Calculations on gaseous CoCl2(PMe3) (name: dichloro(trimethylphosphine)cobalt) with B2GP-PLYP-D3(BJ)//ωB97X-D3(BJ) (remark: not checked against measurements) yield a vertical ionization energy of 8.80 eV, a vertical electron affinity of 1.81 eV, an adiabatic electron affinity of 2.10 eV and an anion vertical detachment energy of 2.41 eV.
Calculations on the reaction N-H* + HfCp(NMe2)3 → N-Hf(NMe2)3* + CpH (first ligand exchange) on β-Si₃N₄(0001) surface with 6.0 NH₂/nm² and 6.0 NH/nm² (1.50 nm² simulation cell) with r2SCAN+rVV10 yield a zero-point correction to the activation barrier (from the adsorbed state) of -0.18 eV, a zero-point correction to the transition-state energy (relative to the separated reactants) of -0.16 eV, a zero-point correction to the adsorption energy before reaction of 0.02 eV and a zero-point correction to the reaction energy (from the separated reactants to the separated products) of -0.09 eV.
With LC-ωPBE-D3(BJ)/SMD//B3LYP-D4, we obtain for H₃PO₄-facilitated water attack on cluster-modeled SiCN (Si(CH₃)(OH)₂-NHSiH₃) with Si-N bond rupture in an aqueous medium (3 added explicit waters, c(etchant) = 1 mol/L, along the associative path) (remark: this method missed its lab check) a Gibbs energy of the reactant complex relative to the separated reactants (25 °C) of 10.3 kJ/mol, a Gibbs energy of the first transition state relative to the separated reactants (Si-O forms, 25 °C) of 44.9 kJ/mol, a Gibbs energy of the intermediate relative to the separated reactants (adduct, 25 °C) of 32.5 kJ/mol, a Gibbs energy of the second transition state relative to the separated reactants (Si-N breaks and H transfer, 25 °C) of 37.5 kJ/mol and a Gibbs energy of the product complex relative to the separated reactants (25 °C) of -18.6 kJ/mol.
Calculations on SiFCH₃(ads) → SiCH₃(ads) + F(ads) on the Ru(0001) surface with RPBE//rev-vdW-DF2 yield an activation barrier from the adsorbed reactant of 0.88 eV.
Calculations on the saddle point for the gas-phase SiH₂I₂ + AlH₃ → SiH₃I + AlH₂I ligand-exchange reaction (reaction path with spin multiplicity 1) with ωB97X-D3(BJ) yield a Si-I distance (breaking bond) of 2.62 Å, a Si-I Mayer bond order (breaking bond) of 0.78, a Al-H distance (breaking bond) of 1.66 Å, a Al-H Mayer bond order (breaking bond) of 0.47, a Si-H distance (forming bond) of 1.71 Å and a Si-H Mayer bond order (forming bond) of 0.43.
Calculations on O-vacancy defect in a-In-Ga-Zn-O of metal composition In:Ga:Zn = 2:1:2 (atomic) with DD-PBE0 (remark: a learned potential made the glass; not checked against measurements) yield a standard deviation over samples of the transition level (+2/0, between each charge's most stable site) of 0.12 eV.
Calculations on the aqueous half-reaction [NiCl3(H2O)3] + e⁻ ⇌ [NiCl3(H2O)3]⁻ with LC-ωPBE-D3(BJ)/SMD//B3LYP-D4 with no outer waters and a literature proton hydration energy (remark: the same calculation in ωB97M-V/SMD missed its lab check; the method's mean absolute error on like measurements is 0.44 V; spin-contaminated) yield a standard reduction potential vs SHE of 2.04 V.
With LAK on r2SCAN geometries, we obtain for a Ga atom (bonded to 4 O; 3.38 Å from the defect) at an O vacancy (charge +2; the missing O was bonded to 2 Ga and 1 Zn; nearest metals Ga at 1.9 Å, Ga at 2.0 Å, Zn at 2.2 Å, Zn at 3.1 Å and Ga at 3.2 Å) in amorphous gallium zinc oxide with an atomic Ga:Zn ratio of 1:1 (remark: such values missed their lab check; a learned potential made the glass; the sign means little, as η is near 1) a quadrupole coupling C_Q of ⁷¹Ga of -14.5 MHz.
With ωB97M-V/C-PCM//B3LYP-D4, we obtain for the wet-etch step in which aqueous H₂PO₄⁻ breaks the Ta-O bond of the Ta₂O₅ cluster model TaO(OH)₂-OTaO(OH)₂ (3 additional explicit water molecules, 1 M etchant, pathway in which the metal first binds the incoming group) (remark: this method missed its lab check; rough, as its top isn't a saddle; the metal has fewer neighbors than in many solids, so may react far more easily than its film; the metal may hold too few waters; ωB97M-V's barriers on metals are below measured ones; forms with a further bridge, which can be much lower, were left out) a Gibbs energy barrier at 25 °C (largest rise from the reactants or any minimum reached first) of 93.7 kJ/mol and a log10 of the Eyring rate per bond in s⁻¹ (25 °C, 1 mol/L of etchant) of -3.6.
Calculations on an ordered monolayer of the phosphonic acid C4H11O3P (R-PO(OH)2 → RPO3H* + H*, R = butyl, H* on a surface anion) on pristine (-111) facet of monoclinic-phase HfO₂ (surface density 4.58 molecules per nm², 2 in each cell) with rev-vdW-DF2 (remark: this kind of calculation missed its lab check; such changes were mostly too negative; a proton has passed between the heads, so the equation gives their average form) yield a change in work function on coating (the step in the vacuum level, with no band bending) of -1.43 eV.
Calculations on beta-MoTe₂ (r2SCAN-relaxed structure, b < a < c) with r2SCAN + spin-orbit coupling (remark: without dispersion, so weakly bound layers or chains may lie too far apart; its Fermi surface is small, so slight doping could change this greatly) yield a mean Fermi velocity of 2.27 ×10⁵ m/s.
Calculations on the reaction Si2H6(g) → Si2H5* + H* (dissociative adsorption) at the two atoms of one dimer (bare Si and bare Si) on clean strained Si(001)-(2×1), ε∥ = −1.5% (2.29 nm² simulation cell) with transition-state theory on HSE06-D3(BJ)//r2SCAN+rVV10 (remark: r2SCAN+rVV10 missed its lab check on barriers) yield a log10 of the rate of crossing the barrier in s⁻¹ (from the gas at 1 Torr, per free site, 600 °C) of 4.3, a log10 of the rate of crossing the barrier in s⁻¹ (from the gas at 1 Torr, per free site, 800 °C) of 3.7, a log10 of the rate of crossing the barrier in s⁻¹ (from the gas at 1 Torr, per free site, 1000 °C) of 3.4, a log10 of the rate constant of crossing the barrier in s⁻¹ (from the adsorbed state, 400 °C) of 9.9, a log10 of the rate constant of crossing the barrier in s⁻¹ (from the adsorbed state, 600 °C) of 10.2 and a log10 of the rate constant of crossing the barrier in s⁻¹ (from the adsorbed state, 800 °C) of 10.5.
Calculations on a single silicon adatom on the silicon-terminated (111) face of CsCl-structured RuSi (non-reconstructed surface, lowest-γ termination) with RPBE (remark: the same calculation in r2SCAN missed its lab check on pure metals' adatoms; this ideal face wouldn't be stable in equilibrium) yield a migration barrier of 0.86 eV.
Calculations on the aqueous cleavage of the B-N bond of B(OH)2-NHBH2 (a cluster model of boron nitride) by H3PO4 (3 added explicit waters, c(etchant) = 1 mol/L, along the associative path) with ωB97M-V/C-PCM//B3LYP-D4 (remark: this method missed its lab check) yield a Gibbs energy barrier at 25 °C (largest rise from the reactants or any minimum reached first) of 98.9 kJ/mol and a log10 of the Eyring rate per bond in s⁻¹ (25 °C, 1 mol/L of etchant) of -4.5.
With PBE0-D3(BJ)/SMD//B3LYP-D4, we obtain for Si-Si bond oxidation by H₂O₂ in water (silicon cluster model Si(OH)₃-SiH₃) (multistep oxidation in 1 M etchant with 6 extra explicit solvent waters) (remark: this method missed its lab check; in ωB97M-V/SMD it lies below a neighboring minimum, so is no barrier from that side) a Gibbs energy of the first transition state relative to the separated reactants (Si-O forms and H transfer, 25 °C) of 65.7 kJ/mol.
With optB88-vdW//rev-vdW-DF2, we obtain for an acac adlayer on Al/Rh-terminated RhAl(110) (1.01 nm² cell, acac: acetylacetonate) (remark: not checked against measurements; the surface itself rearranges) a mean formation energy per adsorbate (4.9 per nm², against CH4(g), H2O(g) and H2(g)) of 4.45 eV.